Simulation summary

TiO₂(B), +6.75% shear deformation between [001] and [010] by PBEsol+DMFT -> largest long-lived d-shell local moment in the paramagnetic state 0.028 μ_B, max. d-shell μ_inst 1.175 μ_B
hexagonal Ga₂Co₂S₅ in P6₃/mmc by PBEsol+DMFT -> largest long-lived d-shell local moment in the paramagnetic state 0.797 μ_B, max. d-shell μ_inst 1.526 μ_B, m*/m_band 2.828
orthorhombic Cu₂CdO₃ in Cmmm by PBEsol+DMFT -> largest long-lived d-shell local moment in the paramagnetic state 0.794 μ_B, max. d-shell μ_inst 0.922 μ_B
monoclinic Ni₅Co in P2/m, +1% equibiaxial strain in (100) by PBEsol+DMFT -> largest long-lived d-shell local moment in the paramagnetic state 1.222 μ_B, max. d-shell μ_inst 1.737 μ_B, m*/m_band 2.481
hexagonal Ag₃Ni₂Sc₃ in P6̄2m by PBEsol+DMFT -> largest long-lived d-shell local moment in the paramagnetic state 0.021 μ_B, max. d-shell μ_inst 0.985 μ_B, m*/m_band 1.039
Co3P in I-4 by PBEsol+DMFT -> largest long-lived d-shell local moment in the paramagnetic state 0.636 μ_B, max. d-shell μ_inst 1.533 μ_B, m*/m_band 1.840
hexagonal Al₃CuLiNiZr₃ in P6̄2c, under 12 GPa by PBEsol+DMFT -> largest long-lived d-shell local moment in the paramagnetic state 0.004 μ_B, max. d-shell μ_inst 0.989 μ_B, m*/m_band 1.009
tetragonal Al₅NbW₂ in I4/mmm, same cell size and shape as Ti₂NbAl₅ by PBEsol+DMFT -> largest long-lived d-shell local moment in the paramagnetic state 0.090 μ_B, max. d-shell μ_inst 1.727 μ_B, m*/m_band 1.027
triclinic CuLu₃O₆ in P1̄ by PBEsol+DMFT -> largest long-lived d-shell local moment in the paramagnetic state 0.000 μ_B, max. d-shell μ_inst 0.813 μ_B
tetragonal In₃Nb₄ in I4/mmm, same cell size and shape as Nb₄Al₃ by PBEsol+DMFT -> largest long-lived d-shell local moment in the paramagnetic state 0.137 μ_B, max. d-shell μ_inst 1.745 μ_B, m*/m_band 1.100
Mn3Si in Fm-3m, +1% biaxial strain in the (001) plane by PBEsol+DMFT -> largest long-lived d-shell local moment in the paramagnetic state 2.242 μ_B, max. d-shell μ_inst 2.715 μ_B
tetragonal Nb₄TiTaGe₄ in P4/m, (110) in-plane biaxial strain of +2.25%, no out-of-plane cell relaxation by PBEsol+DMFT -> largest long-lived d-shell local moment in the paramagnetic state 0.156 μ_B, max. d-shell μ_inst 1.730 μ_B, m*/m_band 1.111
orthorhombic NbZrCN in Pmma, -0.5% equibiaxial strain in (001) by PBEsol+DMFT -> largest long-lived d-shell local moment in the paramagnetic state 0.058 μ_B, max. d-shell μ_inst 1.645 μ_B, m*/m_band 1.038
trigonal VW₂S₅Te in P3m1 by PBEsol+DMFT -> largest long-lived d-shell local moment in the paramagnetic state 0.518 μ_B, max. d-shell μ_inst 1.829 μ_B, m*/m_band 1.501
tetragonal CdNi₈ in I4/mmm by PBEsol+DMFT -> largest long-lived d-shell local moment in the paramagnetic state 0.307 μ_B, max. d-shell μ_inst 1.026 μ_B, m*/m_band 2.322
monoclinic CuSiS₂Se in C2/m, +2.4% equibiaxial strain in (001) by PBEsol+DMFT -> largest long-lived d-shell local moment in the paramagnetic state 0.080 μ_B, max. d-shell μ_inst 0.459 μ_B, m*/m_band 1.048
hexagonal GaCo₂La in P6₃/mmc, same cell size and shape as LaPd₂Ga by PBEsol+DMFT -> largest long-lived d-shell local moment in the paramagnetic state 0.511 μ_B, max. d-shell μ_inst 1.512 μ_B, m*/m_band 1.740
rhombohedral BiTiPb₂Se₆ in R3̄ by PBEsol+DMFT -> largest long-lived d-shell local moment in the paramagnetic state 0.060 μ_B, max. d-shell μ_inst 1.472 μ_B, m*/m_band 1.006
CsCl-type AlTi by PBEsol+DMFT -> largest long-lived d-shell local moment in the paramagnetic state 0.291 μ_B, max. d-shell μ_inst 1.661 μ_B, m*/m_band 1.251
tetragonal NiY₅S₄ in I4/m by PBEsol+DMFT -> largest long-lived d-shell local moment in the paramagnetic state 0.037 μ_B, max. d-shell μ_inst 0.991 μ_B, m*/m_band 1.022
wolframite-type WFeO₄ by PBEsol+DMFT -> largest long-lived d-shell local moment in the paramagnetic state 3.786 μ_B, max. d-shell μ_inst 3.820 μ_B
NiCo4Pd in P3m1 by PBEsol+DMFT -> largest long-lived d-shell local moment in the paramagnetic state 1.049 μ_B, max. d-shell μ_inst 1.700 μ_B, m*/m_band 2.286
trigonal Mn₂PbCl₆ in P3̄1m, +1% uniaxial deformation along [0001] by PBEsol+DMFT -> largest long-lived d-shell local moment in the paramagnetic state 4.850 μ_B, max. d-shell μ_inst 4.864 μ_B
rhombohedral MoTi₄C₂N₃ in R3m by PBEsol+DMFT -> largest long-lived d-shell local moment in the paramagnetic state 0.193 μ_B, max. d-shell μ_inst 1.677 μ_B, m*/m_band 1.147